Calculated properties

[PBEsol] ordered Mg0.5Zn0.5S in Pmc21, orthorhombic: lowest optical phonon at the zone centre (negative if imaginary) = 63.40 cm⁻¹, mean lattice thermal conductivity at 300 K = 12.85 W/(m K), mean lattice thermal conductivity at 300 K with a single isotope of each element = 13.32 W/(m K)
[r2SCAN] Ca1 Fe2 Si2 in I4/mmm, tetragonal, -2% uniaxial strain along [100]: lowest optical phonon at the zone centre (negative if imaginary) = 167.9 cm⁻¹
[PBEsol] Ta3 Tl1 in P4/mmm, tetragonal: lowest optical phonon at the zone centre (negative if imaginary) = 107.5 cm⁻¹
[PBEsol] Ge5 Pb3 in Amm2, orthorhombic, +0.75% biaxial strain in the (010) plane: lowest optical phonon at the zone centre (negative if imaginary) = 18.91 cm⁻¹
[PBEsol] Ag1 Cu1 Sc1 in I4mm, tetragonal: lowest optical phonon at the zone centre (negative if imaginary) = 142.8 cm⁻¹, resistivity from phonons at 300 K (in the basal plane) = 10.22 μΩ cm, resistivity from phonons at 300 K (along c) = 11.71 μΩ cm, electron-phonon coupling constant λ = 0.170, electrons' mean free path at 300 K = 14.83 nm
[r2SCAN] O2 Zr1 in P42/nmc, tetragonal, -1% uniaxial strain along [001]: lowest optical phonon at the zone centre (negative if imaginary) = 110.2 cm⁻¹, mean lattice thermal conductivity at 300 K = 6.042 W/(m K), lattice thermal conductivity across the c axis at 300 K = 6.735 W/(m K), lattice thermal conductivity along the c axis at 300 K = 4.655 W/(m K), mean lattice thermal conductivity at 300 K with a single isotope of each element = 6.065 W/(m K) [measured: unstrained O2 Zr1 (P42/nmc): thermal conductivity 2.3 W/(m K) (TZP ceramic); unstrained O2 Zr1 (tetragonal, P42/nmc): thermal conductivity 2.5 W/(m K) (ceramic, 293 K, Y2O3-stabilised (Y-TZP))]
[r2SCAN] Ba2 Ge1 In3 in R-3m, rhombohedral: lowest optical phonon at the zone centre (negative if imaginary) = 32.46 cm⁻¹
[r2SCAN] Ag1 Au3 Zn4 in R-3m, rhombohedral, at 20 GPa: lowest optical phonon at the zone centre (negative if imaginary) = 63.10 cm⁻¹
[r2SCAN] Ca3 S1 Te2 in I4/mmm, tetragonal: lowest optical phonon at the zone centre (negative if imaginary) = 55.81 cm⁻¹
[PBEsol] PbSe2 in P42/mnm: lowest optical phonon at the zone centre (negative if imaginary) = -74.46 cm⁻¹
[HSE06] Pt2Mo-type VNi2 in Immm, orthorhombic, -1.6% biaxial strain in the (001) plane: lowest optical phonon at the zone centre (negative if imaginary) = 195.0 cm⁻¹
[PBEsol] rutile VO2, at 5 GPa: lowest optical phonon at the zone centre (negative if imaginary) = -228.7 cm⁻¹
[SevenNet-l3i5 (machine-learned potential)] BaLaAuS3 in Cmcm: lowest optical phonon at the zone centre (negative if imaginary) = -50.06 cm⁻¹
[r2SCAN] zeta-Nb2O5: lowest optical phonon at the zone centre (negative if imaginary) = 103.6 cm⁻¹
[r2SCAN] As2 B1 Ga1 In2 Sb2 in Pmm2, orthorhombic, on the lattice of In2GaBSb2P2: lowest optical phonon at the zone centre (negative if imaginary) = 33.35 cm⁻¹
[HSE06] Co4 In1 Mn1 Tl2 in Pmmm, orthorhombic (remark: doubtful: the cell isn't fully relaxed): lowest optical phonon at the zone centre (negative if imaginary) = -266.5 cm⁻¹
[r2SCAN] ordered Cd0.4Zn0.6S0.4Se0.6 in R3m, rhombohedral, +2% biaxial strain in the (11-20) plane: lowest optical phonon at the zone centre (negative if imaginary) = 30.83 cm⁻¹
[HSE06] In1 Ru2 Sn1 in P4/mmm, tetragonal: lowest optical phonon at the zone centre (negative if imaginary) = 121.2 cm⁻¹
[r2SCAN] Ge1 Si5 in Imm2, orthorhombic, -2.25% uniaxial strain along [010]: lowest optical phonon at the zone centre (negative if imaginary) = 122.6 cm⁻¹, mean lattice thermal conductivity at 300 K = 65.27 W/(m K), mean lattice thermal conductivity at 300 K with a single isotope of each element = 72.29 W/(m K)
[WC] Al1 Ga1 La1 in P-6m2, hexagonal: lowest optical phonon at the zone centre (negative if imaginary) = 73.41 cm⁻¹
[PBEsol] WGe2 in I4/mmm, +1.5% uniaxial strain along [100]: lowest optical phonon at the zone centre (negative if imaginary) = 165.8 cm⁻¹
[MACE-MPA-0+D3(BJ) (machine-learned potential)] As1 In3 S3 in Cm, monoclinic: lowest optical phonon at the zone centre (negative if imaginary) = 35.20 cm⁻¹
[PBEsol] Ca4 H1 I1 N2 in R-3m, rhombohedral: lowest optical phonon at the zone centre (negative if imaginary) = 64.96 cm⁻¹, mean electronic relative permittivity = 5.724, long-wavelength refractive index (mean over directions) = 2.392, birefringence (extraordinary less ordinary index) = -0.011
[BEEF-vdW] GaBr2I in P-1, at 4 GPa: lowest optical phonon at the zone centre (negative if imaginary) = 36.18 cm⁻¹